Ba2 F18 Ni7 (space group P-1, #2)
functional: r2SCAN+U
remark: without LO-TO splitting
highest-frequency Γ mode without LO–TO splitting: 531 1/cm

Bi2 Mn1 O6 Zn1 (space group P4mm, #99)
functional: r2SCAN+U
remark: has imaginary modes; without LO-TO splitting
highest-frequency Γ mode without LO–TO splitting: 710 1/cm